compound & space group & system & functional & remark & result \\
\hline
tetragonal strontium hafnate & - & Mo_{Sr}, on 1 of 8 sublattice sites & HSE06 & doubtful: it includes the strain energy of another functional's geometry & substitution energy E_sub 7.24 eV \\
Y2Cu6Al & No. 164 & (10-10) surface, 13.9-Å-thick slab & r²SCAN & - & mean distance to the closest neighbouring atom 2.530 Å; slab thickness between the outermost nuclei 12.40 Å; separation of the closest pair of atoms 2.368 Å \\
HfSnZnN & No. 63 & - & SOGGA11 & - & density of states within about 0.4 eV of the Fermi energy 0.357 states/eV per atom \\
Sn3As2S6 & No. 147 & (10-11) surface, 4.4-Å-thick slab & HSE06 & - & conduction band minimum below the vacuum level 3.77 eV \\
In6NAs5 & No. 8 & Sb_{As} (site 2 of 3), on 1 of 15 sublattice sites & HISS & - & computed occupied-unoccupied gap 0.028 eV \\
AgRu & No. 166 & (11-20) surface, 6.8-Å-thick slab & PBEsol & - & density of states within about 0.2 eV of the Fermi energy 1.212 states/eV per atom \\
RbAuSeS2 & No. 15 & - & LDA & - & hole effective mass (harmonic mean over directions) 1.212 m_0 \\
MnFe3Co3 & No. 160 & (11-20) surface, 6.1-Å-thick slab & MACE-MPA-0 (machine-learned potential) & - & surface energy γ 2.53 J/m² \\
Hf6C & P-31m & - & PBEsol & - & density of states within about 0.4 eV of the Fermi energy 0.820 states/eV per atom \\
Fe2Pt3Al & No. 65 & - & rVV10+SOC & - & density of states within about 0.4 eV of the Fermi energy 0.719 states/eV per atom; largest atomic spin magnetic moment 2.854 μ_B; highest atom-resolved orbital moment m_L in absolute value 0.056 μ_B \\
Ag3NbS4 & P-43m & Cd substituting for Ag, 1 in 12 & HSE06 & - & computed largest energy gap near the Fermi level 1.397 eV; computed occupied-unoccupied gap 0.791 eV; net magnetic moment of the simulation cell (spin only) 1 μ_B; largest atomic spin magnetic moment 0.279 μ_B \\
glaserite-type Rb1.5Na0.5RuO4 & - & V_{Ru}^{×}, periodic cell with 42 atoms & r²SCAN+D3(BJ)-ATM & - & computed largest energy gap near the Fermi level 1.027 eV; computed occupied-unoccupied gap 1.027 eV \\
Au5Cu & No. 189 & (10-10) surface, 12.7-Å-thick slab & r²SCAN & doubtful & workfunction 4.94 eV \\
La2MnIr4As3 & C222 & Pb substituting for As (4-fold site), 1 in 9 & MS1 & not the ground state & density of states within about 0.4 eV of the Fermi energy 0.543 states/eV per atom; degree of spin polarisation around E_F -5.80 %; net magnetic moment of the simulation cell (spin only) 12.6 μ_B; largest atomic spin magnetic moment 3.908 μ_B \\
BaCa3Pd & No. 194 & - & optB88-vdW & doubtful: it includes the strain energy of another functional's geometry & formation energy from the elements -0.31 eV atom⁻¹ \\
Y2Cu3Zn4Al & No. 115 & Al_{i}^{×}, periodic cell with 40 atoms & optB88-vdW & - & density of states within about 0.4 eV of the Fermi energy 0.512 states/eV per atom \\
MgGa2Te4 & No. 166 & free-standing 2D crystal, 1-layer & LDA & doubtful: it includes the strain energy of another functional's geometry & formation energy from the elements -0.39 eV atom⁻¹ \\
Sr3Al2MoO9 & No. 164 & N_{O} (next to 1 Al and 1 Mo), with 11.1% nitrogen & r²SCAN & - & net magnetic moment of the simulation cell (spin only) 0.961 μ_B; largest atomic spin magnetic moment 0.161 μ_B \\
8H-zinc sulfide & No. 186 & I_{S} (site 1 of 4), on 1 of 32 sublattice sites & HSE06 & doubtful: it includes the strain energy of another functional's geometry & substitution energy E_sub 2.96 eV \\
Cu2CdSiTe4 & No. 42 & - & r²SCAN & - & average volume per atom 28.0 Å³/atom \\
ordered Cd0.4Zn0.6S & No. 5 & Hg_{Zn} (site 2 of 2), on 1 of 9 sublattice sites & r²SCAN & - & substitution energy E_sub 1.59 eV \\
Mn5ZnGa4 & No. 123 & - & PBEsol & - & a 2.677 Å; length of lattice vector c 17.72 Å \\
ScGeO & - & film with its surfaces parallel to the (100) planes, thickness ≈ 7 Å, indices referred to the ordered cell, La substituted for the outermost Sc & HISS & - & computed bandgap energy 0.00 eV \\
GeBiGaTe4 & No. 12 & - & rVV10 & - & computed bandgap energy 0.00 eV \\